* CaIn₆Ga [P4/mmm], neutral B interstitial, 32-atom cell: mTASK density of states N(E) averaged over approximately E_F ± 0.4 eV 0.369 states/eV per atom
* Co₃Cu₂ [Cm]: HSE06 (remark: doubtful: the run may have ended in a false, metastable or unconverged electronic or spin state) density of states N(E) averaged over approximately E_F ± 0.4 eV 0.296 states/eV per atom, electron spin polarization in an energy window around E_F -31.76 %, highest spin magnetic moment among all atomic sites 2.110 μB
* Ge₂BiInTe₅ [P3m1], Zn dopant on an In site, 1 in 4: rVV10 density of states N(E) averaged over approximately E_F ± 0.4 eV 0.270 states/eV per atom
* Sr₂MgZn [P4/mmm], Li dopant on a Zn site, 10% Li: PBEsol density of states N(E) averaged over approximately E_F ± 0.4 eV 0.791 states/eV per atom
* Pd₅Al₂ [C2/c]: LDA (VWN) density of states N(E) averaged over approximately E_F ± 0.4 eV 0.366 states/eV per atom
* Ba₂F₅ [Ibam]: r2SCAN+SOC density of states N(E) averaged over approximately E_F ± 0.4 eV 0.990 states/eV per atom
* CaLaCo₄P₄ [P4/mmm], neutral La on the Co site, 40-atom cell: PBEsol density of states N(E) averaged over approximately E_F ± 0.4 eV 0.670 states/eV per atom, electron spin polarization in an energy window around E_F 5.11 %, total spin moment per cell 3.641 μB, highest spin magnetic moment among all atomic sites 0.549 μB
* ScNi₆P₄ [P6̄m2]: optB88-vdW density of states N(E) averaged over approximately E_F ± 0.4 eV 0.540 states/eV per atom
* Pd (palladium), substitutional Nb dopant, 1 in 27: r2SCAN density of states N(E) averaged over approximately E_F ± 0.4 eV 1.374 states/eV per atom
* TaSnS₃Se [P3m1], P dopant on a S site (site 2 of 3), 1 in 12: r2SCAN+D3(BJ)-ATM density of states N(E) averaged over approximately E_F ± 0.4 eV 0.373 states/eV per atom
* InAlSe₂ [I4/mcm], P dopant on a Se site, 1 in 16: TM density of states N(E) averaged over approximately E_F ± 0.4 eV 0.208 states/eV per atom
* alpha-MoB2 [P6/mmm], K substituting for Mo, 1 in 8: rMS-RPBEl density of states N(E) averaged over approximately E_F ± 0.4 eV 0.437 states/eV per atom